DFT results

1. NbTa3Si4 (Pmmm): DFT (PBEsol) V/N 15.4 Å³/atom